- Y3Au2In [P4/mmm], (100) plane strained biaxially by +2%: r2SCAN (remark: without LO-TO splitting) ω_max(Γ) 159 1/cm